Simulation summary

a-In-Si-Sn-W-O (cation ratio In:Si:Sn:W = 76:13:6:5) was studied in r2SCAN+rVV10 (remark: a learned potential made the glass), where its density equals 6.316 g/cm³, its Young's modulus equals 101 GPa, its mean coordination of the cations equals 5.46, its mean bond length equals 2.090 Å and its formation energy equals -1.99 eV/atom.

Within r2SCAN+rVV10, a-Si-Ba-B-O (cation ratio Si:Ba:B = 56:32:12) (remark: a learned potential made the glass) is found to have a mean bond length of 2.176 Å and a formation energy of -3.07 eV/atom.

Within r²SCAN, a-SiC$_{0.46}$N$_{0.127}$ (density 2.668 g/cm³) (remark: a learned potential made the glass) is found to have a static dielectric constant of 15.0.

Within r²SCAN, amorphous Zr61Hf39 oxide (remark: a learned potential made the glass) is found to have a static dielectric constant of 21.1.

Within r2SCAN with HSE06's shift, amorphous B45Al32P23 oxide (remark: a learned potential made the glass) is found to have a computed Tauc gap of 7.57 eV and a refractive index at 633 nm of 1.512.

a-Se-As-In (31 at.% As and 7 at.% In, balance Se) was studied in r²SCAN (remark: a learned potential made the glass), where its static dielectric constant equals 14.8.

amorphous Zr76Si15Sr9 oxide was studied in r2SCAN with HSE06's shift (remark: a learned potential made the glass), where its computed Tauc gap equals 5.22 eV and its refractive index at 633 nm equals 2.072.

Within r2SCAN with HSE06's shift, a-La-Ti-Al-O (cation ratio La:Ti:Al = 57:28:15) (remark: a learned potential made the glass) is found to have a computed Tauc gap of 4.79 eV and a refractive index at 633 nm of 2.062.

a-Te-Ge-In (38 at.% Ge and 19 at.% In, balance Te) was studied in r2SCAN with HSE06's shift (remark: a learned potential made the glass; this method failed a lab check: Tauc gap, between like materials), where its computed Tauc gap equals 0.264 eV.

Within r²SCAN, a-In-Si-Ga-Sn-O (cation ratio In:Si:Ga:Sn = 41:24:22:13) (remark: a learned potential made the glass) is found to have a static dielectric constant of 11.1.

a-Nb-Ti-O (cation ratio Nb:Ti = 61:39) was studied in r²SCAN (remark: a learned potential made the glass), where its static dielectric constant equals 26.8.

Within r²SCAN, amorphous Ge25Se46S29 (remark: a learned potential made the glass) is found to have a static dielectric constant of 6.87.

Within r2SCAN with HSE06's shift, amorphous Hf59Nb20Si11Al10 oxide (remark: a learned potential made the glass) is found to have a computed Tauc gap of 4.33 eV and a refractive index at 633 nm of 2.025.

a-ITZO (Sn:In:Zn = 57:35:8) was studied in r²SCAN (remark: a learned potential made the glass), where its static dielectric constant equals 15.8.

a-(B$_{0.54}$Al$_{0.46}$)$_2$O$_3$ was studied in r²SCAN (remark: a learned potential made the glass), where its static dielectric constant equals 5.59.

Within r²SCAN, a-ITZO (Sn:In:Zn = 42:29:29) (remark: a learned potential made the glass) is found to have a static dielectric constant of 14.7.

Within r2SCAN+rVV10, a-(Zr$_{0.52}$Si$_{0.48}$)O$_2$ (remark: a learned potential made the glass) is found to have a density of 3.864 g/cm³, a Young's modulus of 98.9 GPa, a mean coordination of the cations of 5.11, a mean bond length of 1.933 Å and a formation energy of -3.28 eV/atom.

a-Si$_{38.1}$Al$_2$O$_{20.9}$N$_{38.9}$ was studied in r2SCAN with HSE06's shift (remark: a learned potential made the glass), where its computed Tauc gap equals 5.04 eV and its refractive index at 633 nm equals 1.860.

Within r2SCAN with HSE06's shift, a-Si$_{28.9}$Ca$_{15.6}$O$_{19.4}$N$_{36.1}$ (remark: a learned potential made the glass) is found to have a computed Tauc gap of 4.70 eV and a refractive index at 633 nm of 1.889.

Within HSE, a-Ta-Al-La-O (cation ratio Ta:Al:La = 36:35:29) (remark: a learned potential made the glass) is found to have a computed gap with tail states of 5.26 eV.

a-Al-Si-Hf-O (cation ratio Al:Si:Hf = 49:28:23) was studied in r2SCAN with HSE06's shift (remark: a learned potential made the glass), where its computed Tauc gap equals 5.96 eV and its refractive index at 633 nm equals 1.722.

Within r²SCAN, a-Hf$_{30.9}$Al$_{3.8}$O$_{60.7}$N$_{4.6}$ (remark: a learned potential made the glass) is found to have a static dielectric constant of 19.6.

a-Al-Y-Hf-O (cation ratio Al:Y:Hf = 74:18:8) was studied in r²SCAN (remark: a learned potential made the glass), where its static dielectric constant equals 11.7.

a-Zr$_{23.7}$Hf$_{12.8}$O$_{44.4}$N$_{19}$ was studied in r2SCAN with HSE06's shift (remark: a learned potential made the glass), where its computed Tauc gap equals 3.47 eV and its refractive index at 633 nm equals 2.440.